With DFT-PBEsol, we obtain for Nb-site Ru impurity at the edge dislocation (b = 1/2⟨111⟩) in niobium (Im-3m) (dislocation with b = 1/2⟨111⟩ lying along ⟨112⟩ in the (110) slip plane, defect–image distance 8.0 Å along the line) a nearest-neighbor distance of Ru in the bulk of 2.78 Å and a net charge on the ruthenium atom from Löwdin population analysis, in the bulk of 0.14 e.